Crystal & Symmetry & System & Functional & Remark & Result \\
\hline
Al1 C4 Ta1 Ti6 & P6̄m2 & neutral antisite titanium on the tantalum sublattice, 48-site supercell & vdW-DF-C09 & - & density of states within about 0.4 eV of the Fermi level 0.476 states/eV per atom \\
Hf1 Ti4 W1 & Cmmm & - & r2SCAN-L & - & formation energy 0.05 eV/atom \\
Ag5 Mg2 Pd5 & C2/m & - & vdW-DF-C09 & doubtful: it includes the strain energy of another functional's geometry & formation energy -0.26 eV/atom \\
N4 Ti4 V1 & I4/m & - & PBEsol+DMFT & - & largest lasting moment of a d shell in the paramagnet 0.647 μB; largest instantaneous moment of a d shell 1.956 μB; mass enhancement of the quasiparticles 1.446 \\
Se6 Ti1 V2 & - & two-dimensional (2D) nanosheet & LDA & - & density of states within about 0.4 eV of the Fermi level 0.582 states/eV per atom; spin polarisation near the Fermi level 18.54 %; largest spin moment on one atom 0.711 μB \\
Ba1 Ga4 Ir2 Pd1 & R3̄m & (112̄0) surface, t_film = 6.4 Å & HSE06 & doubtful: it includes the strain energy of another functional's geometry & surface energy 1.09 J/m2 \\
In4Ga2SbP5 & C2 & - & r2SCAN & - & mean distance from P to its 4 nearest neighbours 2.510 Å; mean distance from Sb to its 4 nearest neighbours 2.708 Å \\
germanium-I & - & substitutional bismuth, 1 out of 32 & GFN1-xTB (tight binding) & - & theoretical gap between filled and empty levels 0.000 eV \\
Mg3Hf2TaN6 & C2/m & neutral Hf-on-Mg antisite (site 1 of 2), 36-atom cell & PBEsol & - & density of states within about 0.4 eV of the Fermi level 0.163 states/eV per atom \\
Nb2 Re1 Se8 W1 & Cm & - & HSE06+D3(BJ) & doubtful: it includes the strain energy of another functional's geometry & energy of mixing from NbReSe4 and NbWSe4 in the Pm structure -4.690 meV/atom \\
C2 Mo3 N2 Ta1 & P6̄m2 & (112̄0) surface, t_film = 5.8 Å & HSE06 & - & density of states within about 0.2 eV of the Fermi level 0.467 states/eV per atom \\
As3 In6 N2 P1 & P1 & neutral antisite phosphorus on the arsenic sublattice (site 2 of 3), relative to the pure elements, supercell of 24 atoms & PBEsol+D3(BJ) & doubtful: it includes the strain energy of another functional's geometry & formation energy 0.05 eV \\